Simulation summary

Formula; Symmetry; System; Functional; Result
monoclinic manganese metastannate; C2/c, #15; 119Sn Mössbauer spectrum; DFT-r2SCAN; "Sn IS vs. CaSnO₃ or SnO₂ 0.27 mm/s; Mössbauer quadrupole splitting of tin -0.76 mm/s; electric field gradient V_zz at Sn 8.47 ×10²¹ V/m²; Sn quadrupolar asymmetry parameter η_Q 0.73"
monoclinic Ag₂SnTeO₆; C2/m, #12; 119Sn Mössbauer spectrum; DFT-r2SCAN; "Sn IS vs. CaSnO₃ or SnO₂ 0.07 mm/s; Mössbauer quadrupole splitting of tin 0.06 mm/s; electric field gradient V_zz at Sn -0.71 ×10²¹ V/m²; Sn quadrupolar asymmetry parameter η_Q 0.79"
cubic RhPdAgSn; F4̄3m, #216; 119Sn Mössbauer spectrum; DFT-r2SCAN; "Sn IS vs. CaSnO₃ or SnO₂ 1.43 mm/s; Mössbauer quadrupole splitting of tin 0.00 mm/s"
hexagonal ordered Mg₂IrSn₀.₅Si₀.₅; P6̄m2, #187; 119Sn Mössbauer spectrum; DFT-r2SCAN; "Sn IS vs. CaSnO₃ or SnO₂ 1.60 mm/s; Mössbauer quadrupole splitting of tin -2.59 mm/s; electric field gradient V_zz at Sn 31.2 ×10²¹ V/m²; Sn quadrupolar asymmetry parameter η_Q 0.00"
monoclinic AgSnSbTe₃; P2₁/m, #11; 119Sn Mössbauer spectrum; r²SCAN+rVV10; "Sn IS vs. CaSnO₃ or SnO₂ 3.53 mm/s; Mössbauer quadrupole splitting of tin -0.53 mm/s; electric field gradient V_zz at Sn 6.31 ×10²¹ V/m²; Sn quadrupolar asymmetry parameter η_Q 0.23"
Sn(NH3)2F4; P21/c; 119Sn Mössbauer spectrum; r²SCAN+rVV10; "Sn IS vs. CaSnO₃ or SnO₂ -0.02 mm/s; Mössbauer quadrupole splitting of tin 0.70 mm/s; electric field gradient V_zz at Sn -7.92 ×10²¹ V/m²; Sn quadrupolar asymmetry parameter η_Q 0.63"
orthorhombic La₂GaSn; Amm2, #38; 119Sn Mössbauer spectrum; DFT-r2SCAN; "Sn IS vs. CaSnO₃ or SnO₂ 1.86 mm/s; Mössbauer quadrupole splitting of tin 0.91 mm/s; electric field gradient V_zz at Sn -10.1 ×10²¹ V/m²; Sn quadrupolar asymmetry parameter η_Q 0.75"
rutile SnO2; P42/mnm; 119Sn Mössbauer spectrum; DFT-r2SCAN; "Sn IS vs. CaSnO₃ or SnO₂ 0.04 mm/s; Mössbauer quadrupole splitting of tin -0.48 mm/s; electric field gradient V_zz at Sn 5.41 ×10²¹ V/m²; Sn quadrupolar asymmetry parameter η_Q 0.71"